Simulation summary

Q: What does DFT (r2SCAN) give for hexagonal Sr₂Sn₃O₈ in #186 (at 600 kelvin)?
A: The median mean free path of heat-carrying phonons is 17 nm, the thermal-conductivity-weighted median phonon group velocity is 2.4 km s⁻¹ and the median heat-carrier lifetime is 6.5 ps.